First-principles data

Task: estimate the DFT-PBE result for the (11-20) surface plane of trigonal CdHgZn2S4 (space group P3m1) (t_film = 9.8 Å).
Answer: theoretical E_g^dir 1.625 eV